Simulation summary

lanthanum gallium boride (La<sub>3</sub>GaB) (C2/m) by TM => DOS within ~0.4 eV of E<sub>F</sub> 0.848 states/eV per atom
tantalum niobium carbide (TaNb<sub>2</sub>C<sub>3</sub>) (P4/nmm), (100) slab, slab thickness = 4.7 Å by DFT-r2SCAN => DOS within ~0.2 eV of E<sub>F</sub> 0.574 states/eV per atom
Ba6Pt2Au (P-31m) by r2SCAN+rVV10+SOC => theoretical energy band gap 0.00 eV
Nb2Fe (I4/mcm), (100) surface, 6.0 Å film by DFT-PBEsol => DOS within ~0.2 eV of E<sub>F</sub> 1.044 states/eV per atom, spin polarization near the Fermi level 2.80 %, largest local spin magnetic moment μ<sub>spin</sub> 0.422 Bohr magnetons
strontium manganese rhenium silicide (Sr<sub>2</sub>MnReSi<sub>2</sub>) (P-4m2) by DFT (LDA) => DOS within ~0.4 eV of E<sub>F</sub> 0.809 states/eV per atom, spin polarization near the Fermi level -1.03 %, largest local spin magnetic moment μ<sub>spin</sub> 2.501 Bohr magnetons
CsCuCoS2 (I-4m2), (100) surface, 5.7 Å film by DFT-r2SCAN (remark: doubtful) => E<sub>vac</sub> − E<sub>F</sub> 3.66 eV
Ti<sub>3</sub>MnRh<sub>4</sub> intermetallic (P4/mmm) by DFT-r2SCAN (remark: not the ground state) => DOS within ~0.4 eV of E<sub>F</sub> 0.774 states/eV per atom, spin polarization near the Fermi level -5.78 %, largest local spin magnetic moment μ<sub>spin</sub> 3.974 Bohr magnetons
Sr<sub>2</sub>Ca<sub>4</sub>La intermetallic (P3m1), (11-20) slab, slab thickness = 3.9 Å by DFT-r2SCAN => E<sub>vac</sub> − E<sub>F</sub> 2.71 eV
Sc2Pd2Sn (R-3m), (0001) surface, 4.9 Å film by r2SCAN+SOC => E<sub>vac</sub> − E<sub>F</sub> 3.00 eV
CaScGa (P4/nmm), neutral N interstitial, 24-atom cell by vdW-DF-cx => DOS within ~0.4 eV of E<sub>F</sub> 0.700 states/eV per atom
gallium aluminum nitride (GaAlN<sub>2</sub>) (Pca2<sub>1</sub>), (100) slab, slab thickness = 5.4 Å by DFT (LDA) => valence band maximum below the vacuum level 5.92 eV
vanadium aluminum carbide (V<sub>6</sub>Al<sub>2</sub>C) (Immm), neutral vacant aluminum site (Va<sub>Al</sub>), 36-atom supercell, referenced to the pure elements by DFT-PBEsol => formation energy E<sub>f</sub> 3.78 eV